Zr on Y's site in cubic Y2O3 (Ia-3) (charge 0, spin 1/2, on the Y site with 6 O at a mean 2.28 Å, about C3 symmetry, nucleus: Y with 6 O at 2.25 to 2.32 Å, 3.5 Å from the atom with the most spin, mean of 3 alike) was studied in DD-PBE0 on HSE06 geometries (remark: hardly checked against measurements for such a metal; the isotropic part lacks core polarization), where its ⁸⁹Y isotropic hyperfine coupling constant equals -3.14 MHz and its Y-89 axial HFCC b (A∥ = a_iso + 2b) equals -0.11 MHz.